PBEsol gives the (100) tetragonal LaNi2Ge2 surface [I4/mmm, no. 139] (4.2 Å slab) a density of states within about 0.2 eV of the Fermi energy of 0.890 states/eV per atom. LDA predicts that the (001) C49 HfGe2 surface (9.3 Å slab) has a density of states within about 0.2 eV of the Fermi energy of 0.358 states/eV per atom. r2SCAN predicts that the (110) tetragonal NbZrCN surface [P4/mmm, no. 123] (9.0 Å slab) has a density of states within about 0.2 eV of the Fermi energy of 0.391 states/eV per atom. PBEsol gives the (100) tetragonal YMnAl surface [P4/nmm, no. 129] (6.3 Å slab) a density of states within about 0.2 eV of the Fermi energy of 0.786 states/eV per atom, a DOS spin polarization near EF of 0.16 % and a largest atomic spin magnetic moment of 2.383 μB.